First-principles data

According to LAK on r2SCAN geometries, an O atom (bonded to 2 Ga and 1 Zn at 1.81 to 2.07 Å) in a-InGaZnO4 at a low density of 4.75 g/cm³ (defect-free, quenched sample 4) (remark: such values missed their lab check; a learned potential made the glass) has a quadrupole coupling C_Q of ¹⁷O of 3.81 MHz.